First-principles data

Q: What does r2SCAN with HSE06 band edges give for the Cl_O defect in Mg2GeO4 in Fd-3m, cubic (optimal growth conditions for forming the defect)?
A: The formation energy with Fermi level at valence band top (charge +1) is -0.65 eV.

Q: What does r2SCAN with HSE06 band edges give for Mo on V's site in CaZrV2O8 in I-4m2 (site 2b at 0 0 0.5, in the growth that favours it most) (remark: further charges may be stable)?
A: The formation energy with Fermi level at valence band top (charge +1) is -2.17 eV and the formation energy with Fermi level at valence band top (charge 0) is 1.34 eV.

Task: estimate the r2SCAN with HSE06 band edges result for the O_i defect in ilmenite-type SnCaO3 (optimal growth conditions for forming the defect) (remark: further charges may be stable).
Answer: formation energy with Fermi level at valence band top (charge +3) 0.41 eV and formation energy with Fermi level at valence band top (charge +2) 0.87 eV

Q: What does r2SCAN with HSE06 band edges give for interstitial Ti in Zr3TiO8 in I-42m (in the growth that favours it most) (remark: further charges may be stable)?
A: The formation energy with Fermi level at valence band top (charge +1) is -0.53 eV.

Q: What does r2SCAN with HSE06 band edges give for the Nb_Mo defect in Mo2O11P2 in Pnma, orthorhombic (4c site (0.25, 0.25, 0.48), most favorable growth conditions for this defect)?
A: The formation energy with Fermi level at valence band top (charge +2) is -1.01 eV, the formation energy with Fermi level at valence band top (charge 0) is 2.69 eV and the formation energy with Fermi level at valence band top (charge -1) is 4.26 eV.

Q: What does r2SCAN with HSE06 band edges give for the Ca_i defect in AgCaP in P-62m, hexagonal (optimal growth conditions for forming the defect) (remark: further charges may be stable)?
A: The formation energy with Fermi level at valence band top (charge +2) is 4.16 eV, the formation energy with Fermi level at valence band top (charge +1) is 4.29 eV and the formation energy with Fermi level at valence band top (charge 0) is 4.44 eV.

Q: What does r2SCAN with HSE06 band edges give for the N_O defect in Ga2SrO4 in P2_1/c, monoclinic (lattice site 4e (0.15, 0.24, 0.08), growth environment where the defect forms most readily)?
A: The formation energy with Fermi level at valence band top (charge +2) is -0.37 eV.

Q: What does r2SCAN with HSE06 band edges give for the Sb_Ge defect in Al4GeO8 in C2/m, monoclinic (optimal growth conditions for forming the defect)?
A: The formation energy with Fermi level at valence band top (charge +1) is -2.41 eV, the formation energy with Fermi level at valence band top (charge 0) is 2.51 eV and the formation energy with Fermi level at valence band top (charge -1) is 7.08 eV.

Q: What does r2SCAN with HSE06 band edges give for the Cl_O defect in Ti3GeO8 in C222, orthorhombic (8l Wyckoff site, x = 0.25, y = 0.46, z = 0.75, chemical potential limit most favouring the defect) (remark: further charges may be stable)?
A: The formation energy with Fermi level at valence band top (charge +1) is -1.02 eV.

Task: estimate the r2SCAN with HSE06 band edges result for the Fe_Sr defect in β-Sr2SiO4 in P2_1/c, monoclinic (lattice site 4e (0.31, 0.16, 0.08), growth environment where the defect forms most readily).
Answer: formation energy with Fermi level at valence band top (charge +2) -1.83 eV and formation energy with Fermi level at valence band top (charge +1) -0.72 eV

Task: estimate the r2SCAN+rVV10 with HSE06 band edges result for Tm on Ba's site in hexagonal antiperovskite Ba3SbN in P63/mmc (in the growth that favours it most) (remark: further charges may be stable).
Answer: formation energy with Fermi level at valence band top (charge +1) 0.72 eV

Task: estimate the r2SCAN with HSE06 band edges result for the Mn_i defect in ferroelectric orthorhombic HfO2 (optimal growth conditions for forming the defect) (remark: further charges may be stable).
Answer: formation energy with Fermi level at valence band top (charge +1) 0.77 eV

Task: estimate the r2SCAN with HSE06 band edges result for Cl on O's site in In3GaO6 in Ia-3 (in the growth that favours it most) (remark: further charges may be stable).
Answer: formation energy with Fermi level at valence band top (charge +1) -0.84 eV

Q: What does r2SCAN with HSE06 band edges give for V on Ti's site in Ti2O(PO4)2 in P-1 (site 2i at 0.14 0.38 0.31, in the growth that favours it most)?
A: The formation energy with Fermi level at valence band top (charge 0) is 0.17 eV.

Task: estimate the r2SCAN with HSE06 band edges result for the O_i defect in PdBaTeO6 in P312, trigonal (in equilibrium with the host's decomposition products).
Answer: formation energy with Fermi level at valence band top (charge +1) 0.90 eV

Task: estimate the r2SCAN+rVV10 with HSE06 band edges result for the O_N defect in alpha-TiNI (in equilibrium with the host's decomposition products) (remark: further charges may be stable).
Answer: formation energy with Fermi level at valence band top (charge 0) 0.09 eV

Task: estimate the r2SCAN with HSE06 band edges result for Cl on O's site in NbSbO4 in Pna21 (site 4a at 0.08 0.7 0.44, in the growth that favours it most) (remark: further charges may be stable).
Answer: formation energy with Fermi level at valence band top (charge +1) -1.00 eV

Q: What does r2SCAN with HSE06 band edges give for Mo on Al's site in Al2Mo3O12 in Pbcn (in the growth that favours it most)?
A: The formation energy with Fermi level at valence band top (charge 0) is 0.83 eV.

Task: estimate the r2SCAN with HSE06 band edges result for the Mg_Sc defect in AlScLa2O6 in P2_1/c, monoclinic (optimal growth conditions for forming the defect).
Answer: formation energy with Fermi level at valence band top (charge 0) 1.27 eV

Task: estimate the r2SCAN with HSE06 band edges result for the N_O defect in V4Bi6CaO20 in P-1, triclinic (2i site at (0.06, 0.81, 0.42), under the growth conditions most favorable for the defect).
Answer: formation energy with Fermi level at valence band top (charge +2) -0.13 eV

Task: estimate the r2SCAN with HSE06 band edges result for the F_O defect in Pt3ZnO6 in Cmmm, orthorhombic (4j site at (0, 0.15, 0.5), in equilibrium with the host's decomposition products) (remark: further charges may be stable).
Answer: formation energy with Fermi level at valence band top (charge -1) 2.61 eV

Task: estimate the r2SCAN with HSE06 band edges result for the Mn_Sc defect in ScY2N3 in P-3m1, trigonal (optimal growth conditions for forming the defect) (remark: further charges may be stable).
Answer: formation energy with Fermi level at valence band top (charge +1) 0.27 eV and formation energy with Fermi level at valence band top (charge 0) 1.15 eV

Task: estimate the r2SCAN with HSE06 band edges result for Ta on W's site in Ba3W2O9 in R-3c (in the growth that favours it most).
Answer: formation energy with Fermi level at valence band top (charge 0) 1.62 eV and formation energy with Fermi level at valence band top (charge -1) 2.91 eV

Q: What does r2SCAN with HSE06 band edges give for the Cl_O defect in ScBa2O3F in I4mm, tetragonal (2a site, fractional coordinates 0, 0, 0.48, growth limit where the defect forms most readily) (remark: further charges may be stable)?
A: The formation energy with Fermi level at valence band top (charge +1) is -2.50 eV and the formation energy with Fermi level at valence band top (charge 0) is 2.25 eV.